Calculated properties

Na2Al2O(BO3)2 [Cc, #9]; DFT-r2SCAN; distance between the nearest boron and oxygen atoms: 1.37 angstrom; distance between the nearest aluminum and oxygen atoms: 1.73 angstrom; distance between the nearest sodium and oxygen atoms: 2.35 angstrom
Cs2AgBiBr6 [Fm-3m, #225]; r2SCAN+rVV10; number of 5p electrons per cesium atom in filled states: 6.0; mean energy of the filled cesium 5p states measured from the valence band edge: -7.85 eV; number of 4d electrons per silver atom in filled states: 9.9; mean energy of the filled silver 4d states measured from the valence band edge: -2.87 eV; number of 6s electrons per bismuth atom in filled states: 2.0; mean energy of the filled bismuth 6s states measured from the valence band edge: -10.22 eV
La2Pd3AuZn4 [P-4m2]; DFT-r2SCAN; mean Bader effective charge QB of La: 1.62 e; mean Bader effective charge QB of Pd: -0.92 e; mean Bader effective charge QB of Au: -0.93 e; mean Bader effective charge QB of Zn: 0.11 e
AgPtF6 [C2/c, #15]; DFT-r2SCAN; mean atomic volume: 13.5 Å3/atom
K2NaVCl6 [Fm-3m, #225]; r2SCAN+U+rVV10; mean atomic volume: 25.2 Å3/atom
Zr2NbPt [Ama2, #40]; DFT-r2SCAN; Fermi-level DOS projected onto Zr 4d orbitals (per eV per Zr atom): 0.70; Fermi-level DOS projected onto Nb 4d orbitals (per eV per Nb atom): 0.91; Fermi-level DOS projected onto Pt 5d orbitals (per eV per Pt atom): 0.27
Hf2MoB6 [P6/mmm, #191]; DFT-r2SCAN; magnetization M: 0.07 μB per atom
Ce2Sc2Si2C [I4/mmm, #139]; DFT-r2SCAN; enthalpy of formation: -0.81 eV per atom